- HfTi2N4 (space group Cmcm), dilute Zr solute: r2SCAN enthalpy of solution of Zr substituting for Ti -3.73 eV, solution energy of Zr on the Ti site at saturation 0.52 eV, volume change per Zr atom substituting for Ti 6.9 Å3